Simulation summary

Within HSE06 hybrid DFT, Mg2AuCu3 in No. 166 is found to have a density of states within about 0.2 eV of the Fermi level of 0.343 states/eV per atom.
Within LAK, Y2AgCu3 in P4mm is found to have a density of states within about 0.2 eV of the Fermi level of 0.368 states/eV per atom.
Within HSE06 hybrid DFT, CrGe4 in No. 229 is found to have a density of states within about 0.2 eV of the Fermi level of 0.401 states/eV per atom, a spin polarisation near the Fermi level of 39.85 %, a shear modulus (Hill average) of 41.08 GPa, a Young's modulus (Hill average) of 102.8 GPa, an elastic constant C11 of 114.0 GPa and an elastic constant C12 of 46.19 GPa.
Hf3VN4 in No. 25 was studied in OFR2, where its density of states within about 0.2 eV of the Fermi level equals 0.462 states/eV per atom.
Within HSE06 hybrid DFT, MgYScPt2 in No. 119 (+1% biaxial strain in the (001) plane) is found to have a density of states within about 0.2 eV of the Fermi level of 0.515 states/eV per atom, an energy relative to the unstrained cell of 1.618 meV/atom and a mean in-plane stress, positive in tension of 1.293 GPa.
Within r²SCAN+SOC, PdAlTe4 in C2/m (-2.4% biaxial strain in the (001) plane) is found to have a density of states within about 0.2 eV of the Fermi level of 0.412 states/eV per atom.
Within HISS, HfMoSi2C4 in No. 156 is found to have a density of states within about 0.2 eV of the Fermi level of 0.241 states/eV per atom.
Within r²SCAN+SOC, VPd2Al in No. 225 (remark: not the ground state) is found to have a density of states within about 0.2 eV of the Fermi level of 0.761 states/eV per atom, a largest spin moment on one atom of 2.019 μB and a largest orbital moment on one atom, in size of 0.006 μB.
BaCuInSi2 in No. 119 was studied in vdW-DF3-opt1, where its density of states within about 0.2 eV of the Fermi level equals 0.200 states/eV per atom.
Within r2SCAN meta-GGA, CaYSn2 in No. 38 is found to have a density of states within about 0.2 eV of the Fermi level of 0.601 states/eV per atom, a mean Fermi velocity of 4.029 10⁵ m/s, a Drude plasma energy (mean over directions) of 3.282 eV and a resistivity times mean free path, ρλ (mean over directions) of 21.14 10⁻¹⁶ Ω m².
Within optB86b-vdW, Mo6Ge2P in No. 189 is found to have a density of states within about 0.2 eV of the Fermi level of 0.808 states/eV per atom.
NbIr2Ga in I4/mmm was studied in HSE06 hybrid DFT, where its density of states within about 0.2 eV of the Fermi level equals 0.118 states/eV per atom.
Within GW (G0W0 from PBEsol), CdI2-type TiTe2 is found to have a density of states within about 0.2 eV of the Fermi level of 0.350 states/eV per atom and a mean Fermi velocity of 4.128 10⁵ m/s.
Within r²SCAN+SOC, Mg4IrCu in No. 97 (at 7.5 GPa) is found to have a density of states within about 0.2 eV of the Fermi level of 0.195 states/eV per atom.
MgNb2Ir3 in P4/mmm was studied in mBEEF, where its density of states within about 0.2 eV of the Fermi level equals 0.729 states/eV per atom.
Within HISS, LiZn2GaCd in No. 119 (remark: doubtful: it relaxed to a cell whose proportions differ from the given one's by over 8%) is found to have a density of states within about 0.2 eV of the Fermi level of 0.402 states/eV per atom.
Pt2NiZn in Cmmm was studied in vdW-DF2, where its density of states within about 0.2 eV of the Fermi level equals 1.131 states/eV per atom, its mean Fermi velocity equals 2.978 10⁵ m/s, its Drude plasma energy (mean over directions) equals 5.105 eV and its resistivity times mean free path, ρλ (mean over directions) equals 7.387 10⁻¹⁶ Ω m².
Cu3In4 in No. 166 was studied in r2SCAN meta-GGA, where its density of states within about 0.2 eV of the Fermi level equals 0.304 states/eV per atom.
Within r²SCAN+D4, GaAuBi2 in No. 160 (at 3 GPa) is found to have a density of states within about 0.2 eV of the Fermi level of 0.444 states/eV per atom and a mean Fermi velocity of 6.862 10⁵ m/s.
Within DFT-LDA, V2MoRu in No. 123 is found to have a density of states within about 0.2 eV of the Fermi level of 0.507 states/eV per atom and a mean Fermi velocity of 4.683 10⁵ m/s.
Within AM05, Ir2Te in No. 194 is found to have a density of states within about 0.2 eV of the Fermi level of 1.008 states/eV per atom.
Zr4SnC2As in P-6m2 was studied in SG4 (remark: doubtful: the average over energy may be far from the value at the Fermi level itself, and can even change the other way), where its density of states within about 0.2 eV of the Fermi level equals 0.290 states/eV per atom.
Pb2Fe2OS2F2 in No. 139 (-2% biaxial strain in the (001) plane) was studied in r²SCAN+rVV10 (remark: doubtful: the run may have ended in a false, metastable or unconverged electronic or spin state), where its density of states within about 0.2 eV of the Fermi level equals 0.221 states/eV per atom and its spin polarisation near the Fermi level equals -98.54 %.
Within r²SCAN+D3(BJ)+SOC, HfMo2CN2 in I4mm is found to have a density of states within about 0.2 eV of the Fermi level of 0.324 states/eV per atom.
Within HSE12s, NbCoGa2 in No. 123 (-2% uniaxial strain along [100]) is found to have a density of states within about 0.2 eV of the Fermi level of 0.389 states/eV per atom, a spin polarisation near the Fermi level of -37.07 % and a largest spin moment on one atom of 1.886 μB.
Within SCAN, Hf2Nb2Al3 in No. 191 (on the lattice of Hf2Zr2Al3) is found to have a density of states within about 0.2 eV of the Fermi level of 0.728 states/eV per atom.
Y2ZnNi3 in No. 166 was studied in DFT (PBEsol), where its density of states within about 0.2 eV of the Fermi level equals 0.690 states/eV per atom, its shear modulus (Hill average) equals 44.03 GPa, its Young's modulus (Hill average) equals 117.4 GPa, its elastic constant C11 equals 197.2 GPa, its elastic constant C12 equals 61.73 GPa and its elastic constant C13 equals 88.98 GPa.
WNbO4 in No. 44 was studied in WC, where its density of states within about 0.2 eV of the Fermi level equals 0.353 states/eV per atom.
ordered Mn3In0.5Ga0.5C in No. 225 (-2% uniaxial strain along [001]) was studied in AM05, where its density of states within about 0.2 eV of the Fermi level equals 1.230 states/eV per atom, its spin polarisation near the Fermi level equals -28.01 % and its largest spin moment on one atom equals 2.484 μB.
PtB in Cmcm was studied in r2SCAN meta-GGA, where its density of states within about 0.2 eV of the Fermi level equals 0.336 states/eV per atom and its mean Fermi velocity equals 5.905 10⁵ m/s.
When NiO (Fm-3m) is measured, the ordered moment is 1.8 μB (for Ni, neutron diffraction). NiO in No. 156 was studied in r2SCAN meta-GGA, where its density of states within about 0.2 eV of the Fermi level equals 0.374 states/eV per atom, its spin polarisation near the Fermi level equals -99.99 % and its largest spin moment on one atom equals 1.658 μB.
Within WC, NbAu in No. 129 is found to have a density of states within about 0.2 eV of the Fermi level of 0.846 states/eV per atom and a mean Fermi velocity of 4.852 10⁵ m/s.